Simulation summary

## Cu2HgTiSe4 (I-42m)
r2SCAN results
remark: doubtful
hole mass (harmonic mean over directions): 0.600 m_e

## In3CuP2S2 (P-4m2)
HSE12s results
calculated smallest direct gap: 1.306 eV
shear modulus (Hill average): 31.42 GPa
Young's modulus (Hill average): 81.71 GPa
elastic constant C11: 124.0 GPa
elastic constant C12: 31.69 GPa
elastic constant C13: 53.99 GPa

## Ba3PCl3 (Pm-3m)
BEEF-vdW results
volume: 38.2 Å³ per atom

## Nb8Cu (I4/mmm)
PET-OMat-S (machine-learned potential) results
bulk modulus: 170 GPa

## Mg2CdHgS2Se2 (Pmm2), +1.5% biaxial strain in the (010) plane
r2SCAN results
longest distance from Mg to its first shell of neighbours: 2.574 Å
strain normal to the (010) plane: -1.387 %

## Cd2SiTe4 (I-42m)
r2SCAN results
formation energy: -0.36 eV per atom

## Ca3Se2Te (P-3m1), at 1 GPa
HSE06 results
calculated smallest direct gap: 3.213 eV

## Ga4PAsSb2 (R3m), at 6 GPa
optB88-vdW results
density of states within about 0.2 eV of the Fermi level: 0.029 states/eV per atom

## Al3Ta2 (Fdd2)
PBEsol results
formation energy: -0.20 eV per atom
measured: Al3Ta2 (phase not stated): formation enthalpy = -94.6 kJ/mol (298 K, Knudsen effusion mass spectrometry)

## Hf2TiCoV4Ge4 (Amm2), at 5 GPa
r2SCAN results
volume: 15.0 Å³ per atom

## ZnAg2GeSe2Te2 (C2)
HISS results
calculated band gap: 1.00 eV

## Sr3PCl3 (Pm-3m)
r2SCAN results
formation energy: -2.33 eV per atom